SrPtAs (I41md), (110) surface, 13.6 Å film by TM => density of states within about 0.2 eV of the Fermi level 0.477 states/eV per atom
V<sub>8</sub>Au (I4/mmm) by DFT-HSE06 => density of states within about 0.2 eV of the Fermi level 0.702 states/eV per atom
Sc2FeSi2 (C2/m), (010) surface, 7.9 Å film by DFT-PBEsol => density of states within about 0.2 eV of the Fermi level 0.846 states/eV per atom, spin polarisation near the Fermi level -0.25 %, largest spin moment on one atom 1.400 μB
CaAgGe<sub>2</sub> (110) surface (Pnma), film thickness 9.2 Å by DFT-PBEsol (remark: doubtful) => density of states within about 0.2 eV of the Fermi level 0.343 states/eV per atom
MgSc<sub>4</sub>Zr (P4/mmm) by DFT-r2SCAN => density of states within about 0.2 eV of the Fermi level 1.369 states/eV per atom
ScHCl (R-3m), sheet, 1 layer by vdW-DF-C09 => density of states within about 0.2 eV of the Fermi level 0.207 states/eV per atom
Y<sub>2</sub>GeAs (001) surface (Cmcm), film thickness 7.9 Å by DFT-PBEsol => density of states within about 0.2 eV of the Fermi level 0.599 states/eV per atom
Nb<sub>2</sub>WTiO<sub>8</sub> (010) surface (Cmmm), film thickness 10.3 Å by DFT-r2SCAN => density of states within about 0.2 eV of the Fermi level 0.511 states/eV per atom
Pt<sub>2</sub>Pd<sub>8</sub>Sn (001) surface (C2/m), film thickness 5.9 Å by r²SCAN+rVV10 => density of states within about 0.2 eV of the Fermi level 1.250 states/eV per atom
MnCoPtGa (110) surface (F-43m), film thickness 4.2 Å by DFT-PBEsol => density of states within about 0.2 eV of the Fermi level 0.768 states/eV per atom, spin polarisation near the Fermi level -25.66 %, largest spin moment on one atom 3.687 μB
NbAlC (110) surface (P4/nmm), film thickness 8.9 Å by r²SCAN+rVV10 => density of states within about 0.2 eV of the Fermi level 0.493 states/eV per atom
AgAl<sub>8</sub> (I4/mmm) by DFT (LDA) => density of states within about 0.2 eV of the Fermi level 0.335 states/eV per atom
HfTa<sub>2</sub>C<sub>2</sub> (010) surface (Immm), film thickness 8.6 Å by WC => density of states within about 0.2 eV of the Fermi level 0.382 states/eV per atom
B2 HfRu (110) surface (Pm-3m), film thickness 13.6 Å by DFT-PBEsol => density of states within about 0.2 eV of the Fermi level 0.537 states/eV per atom
SrCo<sub>4</sub>Ge<sub>6</sub>, thin film exposing the (001) face, around 8 Å in thickness, indices relative to the ordered structure's axes, outermost Ge exchanged for Sn by DFT-r2SCAN => density of states within about 0.2 eV of the Fermi level 0.450 states/eV per atom
AuAsTe (010) surface (Cm), film thickness 10.0 Å by DFT-r2SCAN => density of states within about 0.2 eV of the Fermi level 0.350 states/eV per atom
VCo<sub>2</sub>Ga<sub>3</sub> (110) surface (P4/mmm), film thickness 7.9 Å by DFT-r2SCAN => density of states within about 0.2 eV of the Fermi level 0.771 states/eV per atom
ZrTa2SiC4 (P3m1), (11-20) surface, 8.4 Å film by DFT-r2SCAN => density of states within about 0.2 eV of the Fermi level 0.280 states/eV per atom
Rh<sub>5</sub>Sn (010) surface (C2/m), film thickness 5.8 Å by DFT (LDA) => density of states within about 0.2 eV of the Fermi level 1.703 states/eV per atom
Cu3Ge (I4/mmm), (100) surface, 3.7 Å film by r²SCAN+SOC => density of states within about 0.2 eV of the Fermi level 0.346 states/eV per atom
Ca<sub>2</sub>PtAu (Amm2) by r²SCAN+D3(BJ)-ATM => density of states within about 0.2 eV of the Fermi level 0.332 states/eV per atom, mean Fermi velocity 7.088 10⁵ m/s
MgYAuAg (F-43m), (110) surface, 4.9 Å film by DFT-PBEsol => density of states within about 0.2 eV of the Fermi level 0.935 states/eV per atom
tantalum monoboride (TaB) (Cmcm), (100) face, film thickness 9.8 Å by DFT-r2SCAN => density of states within about 0.2 eV of the Fermi level 0.452 states/eV per atom
LaRhPdIn2 (P4/nmm) by BLYP => density of states within about 0.2 eV of the Fermi level 0.679 states/eV per atom